Simulation summary

Formula; Space group; Theory; Shear modulus [GPa]; Young's modulus [GPa]
Na3Sr3GaAs4; P63mc; r2SCAN; 23; 58